Calculated properties

Compound; Symmetry; Case; Theory; Result
MgPt2Al4; R-3m; -; DFT (r2SCAN); "minimum ħω_p over polarizations 6.81 eV; solar absorptance of a flat surface 35 %; Q_LSP (−ε′/ε″) at 633 nm 0.88; reflectance R at λ = 633 nm 46 %; daylight transmittance at a film thickness of 10 nm 63 %"
KCu₂S₂; I4/mmm, #139; -; DFT (r2SCAN); "minimum ħω_p over polarizations 1.46 eV; solar absorptance of a flat surface 70 %; intermediate principal plasma energy normalized to the largest 1"
ScHf₂Ti₅N₈; I4/mmm, #139; -; DFT (r2SCAN); "minimum ħω_p over polarizations 6.25 eV; solar absorptance of a flat surface 26 %; Q_LSP (−ε′/ε″) at 633 nm 3.03; reflectance R at λ = 633 nm 82 %; 633 nm reflectivity contrast between light polarizations 7 points; intermediate principal plasma energy normalized to the largest 1"
Ba₄Cd₂₁Te₅; P321, #150; wavelength: 633, thickness: 10; r2SCAN+rVV10; "minimum ħω_p over polarizations 0.08 eV; intermediate principal plasma energy normalized to the largest 1"
Ta3N4; Pm-3m; wavelength: 633, thickness: 20; DFT (PBE); "minimum ħω_p over polarizations 7.54 eV; spectral width of the transparent region above the lowest plasmon frequency 0.00 eV; reflectance R at λ = 633 nm 15 %; Q_LSP (−ε′/ε″) at 633 nm 0.00; L* 66; CIELAB a* -14"
Ba₂Ru₂Ge; Immm, #71; wavelength: 633, thickness: 10; DFT (PBEsol); "minimum ħω_p over polarizations 1.54 eV; intermediate principal plasma energy normalized to the largest 0.89; reflectance R at λ = 633 nm 56 %; Q_LSP (−ε′/ε″) at 633 nm 0.11; L* 79; CIELAB a* 2"
2H-tantalum(IV) telluride; P6₃/mmc, #194; -; r2SCAN+rVV10; "minimum ħω_p over polarizations 1.61 eV; solar absorptance of a flat surface 66 %; Q_LSP (−ε′/ε″) at 633 nm 0.00; reflectance R at λ = 633 nm 32 %"
KSrSb₂O₆; Fm3̄m, #225; -; DFT (r2SCAN); "minimum ħω_p over polarizations 4.15 eV; solar absorptance of a flat surface 39 %"
KScCl₃; P6₃/mmc, #194; -; r2SCAN+rVV10; "minimum ħω_p over polarizations 0.73 eV; solar absorptance of a flat surface 77 %; Q_LSP (−ε′/ε″) at 633 nm 0.00; reflectance R at λ = 633 nm 20 %"
HfNbTe; P4/nmm, #129; wavelength: 633, thickness: 10; DFT (r2SCAN); "minimum ħω_p over polarizations 1.25 eV; reflectance R at λ = 633 nm 49 %; Q_LSP (−ε′/ε″) at 633 nm 0.00; L* 74; CIELAB a* -1; colour coordinate b* 4"
CaAlSi; P6₃/mmc, #194; -; DFT (r2SCAN); "minimum ħω_p over polarizations 3.36 eV; solar absorptance of a flat surface 55 %; Q_LSP (−ε′/ε″) at 555 nm 0.00; reflectance R at λ = 555 nm 38 %; daylight transmittance at a film thickness of 10 nm 41 %; 555 nm reflectivity contrast between light polarizations 5 points"
CaPt2Si2; I4/mmm; wavelength: 633, thickness: 10; DFT (PBEsol); "minimum ħω_p over polarizations 4.71 eV; reflectance R at λ = 633 nm 62 %; Q_LSP (−ε′/ε″) at 633 nm 0.67; L* 78; CIELAB a* 3; colour coordinate b* 20"
LiMgIn2; P4/mmm; wavelength: 225, thickness: 10; DFT (r2SCAN); "minimum ħω_p over polarizations 7.20 eV; intermediate principal plasma energy normalized to the largest 1; reflectance R at λ = 225 nm 80 %; Q_LSP (−ε′/ε″) at 225 nm 3.44; L* 85; CIELAB a* 7"
Na₂Zn; Pnma, #62; -; r2SCAN+rVV10; minimum ħω_p over polarizations 3.71 eV
BiThN; P4/nmm, #129; wavelength: 1064, thickness: 10; DFT (r2SCAN); "minimum ħω_p over polarizations 0.75 eV; spectral width of the transparent region above the lowest plasmon frequency 0.00 eV; reflectance R at λ = 1064 nm 69 %; Q_LSP (−ε′/ε″) at 1064 nm 2.04; L* 73; CIELAB a* -7"
PtCuIn₃Sn; Pmm2, #25; wavelength: 900, thickness: 10; DFT (PBEsol); "minimum ħω_p over polarizations 6.28 eV; reflectance R at λ = 900 nm 73 %; Q_LSP (−ε′/ε″) at 900 nm 0.61; L* 87; CIELAB a* -1; colour coordinate b* -1"
K₃Cu₄S₄; C2/m, #12; -; r2SCAN+rVV10; "minimum ħω_p over polarizations 0.15 eV; solar absorptance of a flat surface 75 %; Q_LSP (−ε′/ε″) at 633 nm 0.00; reflectance R at λ = 633 nm 15 %"
ScTa2AlC2; P63/mmc; wavelength: 633, thickness: 10; DFT (PBEsol); "minimum ħω_p over polarizations 2.48 eV; intermediate principal plasma energy normalized to the largest 1; reflectance R at λ = 633 nm 51 %; Q_LSP (−ε′/ε″) at 633 nm 0.00; L* 76; CIELAB a* -1"
MgAuGa; F4̄3m, #216; -; DFT (r2SCAN); "minimum ħω_p over polarizations 7.72 eV; solar absorptance of a flat surface 20 %; Q_LSP (−ε′/ε″) at 633 nm 2.80; reflectance R at λ = 633 nm 86 %; daylight transmittance at a film thickness of 10 nm 46 %; 633 nm reflectivity contrast between light polarizations 0 points"
CsCl-type ruthenium monoaluminide; -; wavelength: 800, thickness: 10; DFT (PBEsol); "minimum ħω_p over polarizations 7.87 eV; reflectance R at λ = 800 nm 92 %; Q_LSP (−ε′/ε″) at 800 nm 5.62; L* 61; CIELAB a* 16; colour coordinate b* -12"
Sr2Mg7P; P-3; wavelength: 850, thickness: 10; DFT (r2SCAN); "minimum ħω_p over polarizations 0.46 eV; intermediate principal plasma energy normalized to the largest 1; reflectance R at λ = 850 nm 83 %; Q_LSP (−ε′/ε″) at 850 nm 0.79; L* 93; CIELAB a* -1"
MgPd₂Ga; Fm3̄m, #225; wavelength: 633, thickness: 10; DFT (PBEsol); "minimum ħω_p over polarizations 7.62 eV; intermediate principal plasma energy normalized to the largest 1; reflectance R at λ = 633 nm 68 %; Q_LSP (−ε′/ε″) at 633 nm 1.41; L* 76; CIELAB a* 9"
KTa₂S₄; Pmm2, #25; -; r2SCAN+rVV10; "minimum ħω_p over polarizations 0.33 eV; solar absorptance of a flat surface 73 %; Q_LSP (−ε′/ε″) at 633 nm 0.00; reflectance R at λ = 633 nm 25 %"
MgNbPt; F4̄3m, #216; wavelength: 633, thickness: 10; DFT (PBE); "minimum ħω_p over polarizations 4.02 eV; reflectance R at λ = 633 nm 66 %; Q_LSP (−ε′/ε″) at 633 nm 0.19; L* 86; CIELAB a* -8; colour coordinate b* 19"